DFT results

| formula | space group | system | functional | remark | result | experiment |
|---|---|---|---|---|---|---|
| In2Ga2Al3P7 | R3m | neutral In vacancy (site 1 of 2), 42-atom cell | HSE | doubtful: the run may have ended in a false, metastable or unconverged electronic or spin state | calculated widest gap near the Fermi level 0.485 eV; calculated gap between filled and empty levels 0.000 eV; net spin moment of the cell 0.500 μB; largest spin moment on one atom 0.474 μB | - |
| Bi1 Ge1 Te3 | P-31m, trigonal | - | MACE-MPA-0+D3(BJ) (machine-learned potential) | - | shear modulus (Hill average) 15.29 GPa; Young's modulus (Hill average) 39.64 GPa; elastic constant C11 60.79 GPa; elastic constant C12 18.99 GPa; elastic constant C13 22.83 GPa; elastic constant C33 43.93 GPa | - |
| Al3 Cu1 Ge2 Mg3 | P-62m, hexagonal | - | GGA-PBEsol | - | formation energy -0.2 eV/atom | - |
| Cu2 Sn1 Te3(100) | Imm2, orthorhombic | film thickness 4.3 Å | r²SCAN | - | electron affinity 4.2 eV | - |
| fcc Ir | Fm-3m | Re substituting for Ir, 3.7% Re | r²SCAN | doubtful | density of states within about 0.4 eV of the Fermi level 0.766 states/eV per atom | - |
| La5 Pt2 | C2/c, monoclinic | - | PET-OMAD-S (machine-learned potential) | - | bulk modulus 53 GPa | - |
| MoSi2-type Zr2Cu(110) | - | film thickness 9.0 Å | GGA-PBEsol | - | density of states within about 0.2 eV of the Fermi level 1.269 states/eV per atom | - |
| C1 N1 Ta2(110) | Cmc21, orthorhombic | film thickness 12.4 Å | HISS | - | density of states within about 0.2 eV of the Fermi level 0.319 states/eV per atom | - |
| Ga2SiSe | I-42d | (110) surface, 6.0 Å film | GGA-PBEsol | - | surface energy 0.7 J/m2 | - |
| ScSeS | P21 | (100) surface, 14.7 Å film | GGA-PBEsol | doubtful: differences from other cells or methods may come from unequal k-meshes, smearings or other settings | surface energy 0.7 J/m2 | - |
| Ge1 Ni1 Pd1 Si1 Ti1 | Imm2, orthorhombic | - | r²SCAN | - | volume 15 Å³/atom | - |
| γ-CuI(110) | - | film thickness 10.5 Å | r²SCAN | - | ionization potential 4.8 eV | CuI (F-43m): ionisation energy = 6 eV (photoemission threshold) |